First-principles data

PBEsol against the same mixture relaxed again run on Gd2GaSbO7 [Imma], compare: mixture finished: ΔE vs. competing-phase mixture (PBEsol) = -4 meV per atom
PBEsol against the same mixture relaxed again run on PtSbTe [P2₁3, #198], compare: mixture finished: ΔE vs. competing-phase mixture (PBEsol) = 37 meV per atom
PBEsol against the same mixture relaxed again run on ordered Mg₀.₂₅Zn₀.₇₅Te [I4̄2m, #121], compare: mixture finished: ΔE vs. competing-phase mixture (PBEsol) = 13 meV per atom
PBEsol against the same mixture relaxed again run on layered perovskite Ca₃Ti₂O₇, compare: mixture finished: ΔE vs. competing-phase mixture (PBEsol) = 8 meV per atom